formula  space group  case  functional  density of states within about 0.4 eV of the Fermi level [states/eV per atom]
MgLa$_{2}$Sn$_{9}$  P4/mmm  -  r2SCAN  0.467
Ca$_{9}$Ag$_{18}$Cd$_{2}$Ga$_{16}$  I4mm  near configuration  HSE06  0.422